Computed values

According to r²SCAN, SrPdTeO₆ (space group No. 149) has a vibrational Helmholtz energy A_vib at 50 K of 71 meV per atom, a vibrational Helmholtz energy A_vib at 100 K of 69 meV per atom, a vibrational Helmholtz energy A_vib at 200 K of 60 meV per atom, a vibrational Helmholtz energy A_vib at 298 K of 45 meV per atom, a vibrational Helmholtz energy A_vib at 600 K of -39 meV per atom and a vibrational Helmholtz energy A_vib at 1000 K of -204 meV per atom. At the r2SCAN+rVV10 level, Rb₃ZnBr₅ (space group No. 62) shows a vibrational Helmholtz energy A_vib at 50 K of 14 meV per atom, a vibrational Helmholtz energy A_vib at 100 K of 4 meV per atom, a vibrational Helmholtz energy A_vib at 200 K of -32 meV per atom, a vibrational Helmholtz energy A_vib at 298 K of -79 meV per atom, a vibrational Helmholtz energy A_vib at 600 K of -269 meV per atom and a vibrational Helmholtz energy A_vib at 1000 K of -581 meV per atom. According to r2SCAN+rVV10, SrZnCl4 (space group I41/a) has a vibrational Helmholtz energy A_vib at 50 K of 28 meV per atom, a vibrational Helmholtz energy A_vib at 100 K of 23 meV per atom, a vibrational Helmholtz energy A_vib at 200 K of 1 meV per atom, a vibrational Helmholtz energy A_vib at 298 K of -32 meV per atom, a vibrational Helmholtz energy A_vib at 600 K of -176 meV per atom and a vibrational Helmholtz energy A_vib at 1000 K of -427 meV per atom. According to r²SCAN, PbZrO₃ (space group No. 14) has a vibrational Helmholtz energy A_vib at 50 K of 53 meV per atom, a vibrational Helmholtz energy A_vib at 100 K of 50 meV per atom, a vibrational Helmholtz energy A_vib at 200 K of 36 meV per atom, a vibrational Helmholtz energy A_vib at 298 K of 13 meV per atom, a vibrational Helmholtz energy A_vib at 600 K of -94 meV per atom and a vibrational Helmholtz energy A_vib at 1000 K of -293 meV per atom. At the r²SCAN level, A-type Lu₂O₃ shows a vibrational Helmholtz energy A_vib at 50 K of 57 meV per atom, a vibrational Helmholtz energy A_vib at 100 K of 54 meV per atom, a vibrational Helmholtz energy A_vib at 200 K of 42 meV per atom, a vibrational Helmholtz energy A_vib at 298 K of 21 meV per atom, a vibrational Helmholtz energy A_vib at 600 K of -80 meV per atom and a vibrational Helmholtz energy A_vib at 1000 K of -270 meV per atom. According to r²SCAN, Ni20Al3B6 (space group Fm-3m) has a vibrational Helmholtz energy A_vib at 50 K of 54 meV per atom, a vibrational Helmholtz energy A_vib at 100 K of 52 meV per atom, a vibrational Helmholtz energy A_vib at 200 K of 42 meV per atom, a vibrational Helmholtz energy A_vib at 298 K of 24 meV per atom, a vibrational Helmholtz energy A_vib at 600 K of -72 meV per atom and a vibrational Helmholtz energy A_vib at 1000 K of -255 meV per atom. At the r2SCAN+U level, tavorite-type LiFe(SO₄)F shows a vibrational Helmholtz energy A_vib at 50 K of 83 meV per atom, a vibrational Helmholtz energy A_vib at 100 K of 81 meV per atom, a vibrational Helmholtz energy A_vib at 200 K of 72 meV per atom, a vibrational Helmholtz energy A_vib at 298 K of 56 meV per atom, a vibrational Helmholtz energy A_vib at 600 K of -25 meV per atom and a vibrational Helmholtz energy A_vib at 1000 K of -186 meV per atom. According to r²SCAN, CaScGaS₄ (space group No. 74) has a vibrational Helmholtz energy A_vib at 50 K of 40 meV per atom, a vibrational Helmholtz energy A_vib at 100 K of 38 meV per atom, a vibrational Helmholtz energy A_vib at 200 K of 24 meV per atom, a vibrational Helmholtz energy A_vib at 298 K of 0.0 meV per atom, a vibrational Helmholtz energy A_vib at 600 K of -115 meV per atom and a vibrational Helmholtz energy A_vib at 1000 K of -325 meV per atom.